First-principles data

crystal & space group & functional & remark & mixing enthalpy with respect to Fm3̄m SrTe and Fm3̄m SrSe [meV atom⁻¹] \\
\hline
ordered SrTe₀.₅Se₀.₅ & P4/mmm & DFT (PBE) & doubtful: it includes the strain energy of another functional's geometry & 38.42 \\